Simulation summary

## HgH4TeO6 [Pna21]
r²SCAN+rVV10 results
main component Vzz of the EFG tensor at Hg: -56.0 ×10²¹ V/m²
EFG asymmetry (Hg): 0.06
magnitude of the Hg quadrupole coupling constant: 524 MHz
highest ν_NQR(Hg): 262 MHz